Calculations on the (110) surface of Mg3Sc4Rh [P4/mmm] (11.5 Å film) with r2SCAN meta-GGA (remark: doubtful: the cells may be in different spin or electronic states, so their differences needn't come from the stated change) yield a workfunction of 3.52 eV.

With HSE06 hybrid DFT, we obtain for the (100) facet of orthorhombic intermetallic MgHf<sub>2</sub>In<sub>3</sub> [Cmmm] (6.2 Å thick) a workfunction of 4.10 eV.

Calculations on the (100) facet of orthorhombic BaAg<sub>2</sub>AlSe<sub>4</sub> (barium silver aluminum selenide) [I222] (10.4 Å thick) with DFT (PBEsol) (remark: doubtful: a label or description may not fit the structure that was computed) yield a workfunction of 5.52 eV.

With r2SCAN meta-GGA, we obtain for the (100) facet of tetragonal intermetallic Mo<sub>4</sub>Cr<sub>3</sub> [I4/mmm] (4.5 Å thick) a workfunction of 3.98 eV.

Calculations on the (100) facet of tetragonal intermetallic WCo<sub>2</sub>Ni [I-4m2] (3.5 Å thick) with HSE06 hybrid DFT (remark: doubtful) yield a workfunction of 4.53 eV.

Calculations on the (100) facet of CrB-type MnB (5.8 Å thick) with HSE06 hybrid DFT yield a workfunction of 3.99 eV.

With DFT (PBEsol), we obtain for the (110) facet of tetragonal intermetallic CaLaYAg [P4mm] (5.1 Å thick) a workfunction of 2.88 eV.

Calculations on the (010) facet of orthorhombic intermetallic MnPt<sub>2</sub>Zn<sub>8</sub> [Immm] (10.5 Å thick) with r2SCAN+rVV10 (remark: not the ground state) yield a workfunction of 4.47 eV.

Calculations on the (010) facet of orthorhombic Sr<sub>2</sub>Ir<sub>2</sub>CuSi<sub>3</sub> (strontium iridium copper silicide) [Amm2] (6.3 Å thick) with DFT-LDA yield a workfunction of 3.31 eV.

Calculations on the (11-20) facet of hexagonal intermetallic Mg<sub>2</sub>PdAl [P6<sub>3</sub>/mmc] (10.9 Å thick) with HSE06 hybrid DFT yield a workfunction of 4.22 eV.

Calculations on the (100) facet of orthorhombic V<sub>3</sub>C (vanadium carbide) [Pmmn] (4.1 Å thick) with r2SCAN+D3(BJ) yield a workfunction of 4.47 eV.

Calculations on the (100) facet of monoclinic CaIrB (calcium iridium boride) [C2/m] (10.5 Å thick) with HISS yield a workfunction of 4.08 eV.

Calculations on the (100) facet of monoclinic intermetallic Ca<sub>2</sub>Pd<sub>2</sub>Ga [C2/c] (19.1 Å thick) with BEEF-vdW yield a workfunction of 3.31 eV.

Calculations on the (100) surface of In3BiTe4 [I4/mmm] (12.5 Å film) with DFT (PBEsol) yield a workfunction of 4.32 eV.

With HSE06 hybrid DFT, we obtain for the (001) facet of tetragonal intermetallic HfIn<sub>2</sub> [I4<sub>1</sub>/amd] (6.7 Å thick) a workfunction of 3.98 eV.

With HISS, we obtain for the (101) surface of Cr2CoB2 [P4/mbm] (9.1 Å film) (remark: doubtful) a workfunction of 3.94 eV.

With r2SCAN+SOC, we obtain for the (110) facet of tetragonal intermetallic Mg<sub>4</sub>AgIn<sub>5</sub> [P4/mmm] (6.8 Å thick) a workfunction of 3.96 eV.

With DFT-LDA, we obtain for the (11-20) facet of layered LiRhO<sub>2</sub> (9.1 Å thick) a workfunction of 4.70 eV.

Calculations on a (001) film of Fe3Co4 (about 10 Å thick ({100} on the underlying cubic axes), with Mn for the outermost Co) with DFT-LDA yield a workfunction of 4.05 eV.

With r2SCAN meta-GGA, we obtain for the (001) facet of orthorhombic UWC<sub>2</sub> (uranium tungsten carbide) [Pnma] (16.5 Å thick) a workfunction of 4.88 eV.

Calculations on the (11-20) facet of trigonal TiMo<sub>3</sub>Ga<sub>2</sub>C<sub>2</sub> (titanium molybdenum gallium carbide) [P3m1] (4.5 Å thick) with DFT-LDA yield a workfunction of 4.16 eV.

Calculations on a thin (001)-oriented layer of CoRh<sub>2</sub>Te<sub>4</sub> (cobalt rhodium telluride) (about 12 Å thick, orientation given in the ordered crystal's axes, with sulfur in place of the outermost tellurium) with DFT (PBEsol) yield a workfunction of 5.10 eV.

With DFT (PBEsol), we obtain for the (100) facet of tetragonal intermetallic SrAu<sub>2</sub>Ag<sub>2</sub> [I4/mmm] (8.3 Å thick) a workfunction of 3.54 eV.

With r2SCAN meta-GGA, we obtain for the (100) facet of tetragonal intermetallic Co<sub>3</sub>NiCu<sub>3</sub> [I4mm] (3.7 Å thick) a workfunction of 4.23 eV.